Computed values

DFT-PBEsol run on Al3V (#139), random vacancies on the Al sublattice, D022 structure, 6.2 per 100 lattice sites, or 8% of the Al sites, begun with parallel moments (remark: a cell changed shape, which a film might not allow) finished: shortest distance from V to the nearest V = 3.50 Å, shortest distance from V to the nearest Al = 2.51 Å, shortest distance from Al to the nearest Al = 2.55 Å